Computed values

DFT (r2SCAN) predicts that W at the Σ3 (112)[1-10] symmetric tilt grain boundary in fcc Rh (substituting on the most compressed Rh site, one solute atom per 0.71 nm²) (remark: this method missed its lab check) has a segregation energy from a substitutional site in bulk Rh (negative if bound) of 0.07 eV.